| Crystal | Space group | Theory | Remark | Magnetic moment [μ_B/atom] |
|---|---|---|---|---|
| Ti₂PdCu₂ | Immm | r²SCAN | - | 0.00 |
| Fe₂GaSi | P4/mmm | r²SCAN | the magnetic order is undecided | 0.07 |